## intermetallic Ta₃Ga₂ (space group P4/mbm, no. 127)
r2SCAN+rVV10 results
photon-energy span of the hyperbolic band: 0.00 eV
CIE 1976 a,b chroma: 2
CIELAB L*: 75
redness (a*): 1
CIE 1976 colour parameter b*: 2
smallest principal plasma frequency ħω_p: 3.28 eV

## intermetallic Ca₂Sn (space group P6₃/mmc, no. 194)
r2SCAN+rVV10 results
photon-energy span of the hyperbolic band: 0.00 eV
CIE 1976 a,b chroma: 7
CIELAB L*: 80
redness (a*): -5
CIE 1976 colour parameter b*: 4
flat-surface solar absorptance: 53 %

## scandium titanium nickel silicide ScTiNi₂Si₂ (space group P2₁/m, no. 11)
r2SCAN results
photon-energy span of the hyperbolic band: 0.00 eV
CIE 1976 a,b chroma: 3
CIELAB L*: 77
redness (a*): 0.00
CIE 1976 colour parameter b*: 3
smallest principal plasma frequency ħω_p: 1.46 eV

## C1 Cl2 Nb2 Pb1 (space group P-3m1, no. 164)
r2SCAN+rVV10 results
photon-energy span of the hyperbolic band: 0.96 eV
CIE 1976 a,b chroma: 9
CIELAB L*: 72
redness (a*): 8
CIE 1976 colour parameter b*: -3
smallest principal plasma frequency ħω_p: 0.70 eV

## yttrium gallium germanide YGaGe (space group I4₁md, no. 109)
r2SCAN results
photon-energy span of the hyperbolic band: 0.00 eV
CIE 1976 a,b chroma: 7
CIELAB L*: 78
redness (a*): 0.00
CIE 1976 colour parameter b*: 7
smallest principal plasma frequency ħω_p: 2.80 eV

## LuGa3 (space group Pm-3m)
r2SCAN results
photon-energy span of the hyperbolic band: 0.00 eV
CIE 1976 a,b chroma: 2
CIELAB L*: 87
redness (a*): -2
CIE 1976 colour parameter b*: -1
smallest principal plasma frequency ħω_p: 7.45 eV

## barium calcium iridium oxide Ba₃CaIr₂O₉ (space group P-3m1, no. 164)
r2SCAN results
photon-energy span of the hyperbolic band: 0.32 eV
CIELAB L*: 52
redness (a*): -4
smallest principal plasma frequency ħω_p: 0.91 eV
flat-surface solar absorptance: 78 %
light transmittance τv of a layer of thickness 10 nm under daylight illumination: 73 %

## Ba2PdGe3 (space group P6/mmm)
r2SCAN results
photon-energy span of the hyperbolic band: 0.00 eV
CIE 1976 a,b chroma: 3
CIELAB L*: 69
redness (a*): 3
CIE 1976 colour parameter b*: -1
smallest principal plasma frequency ħω_p: 2.08 eV